Simulation summary

α-quartz SiO₂ in P3₂21, no. 154, tin–copper defect pair (Sn_{Si}–Cuᵢ), defect charge 0, electron spin 1/2, point symmetry ~C1 / PBEsol on HSE06 geometries (remark: this charge is never the stable one) / total copper spin population: 0.04 electrons / total oxygen spin population: 0.54 electrons / total silicon spin population: 0.02 electrons / total tin spin population: 0.41 electrons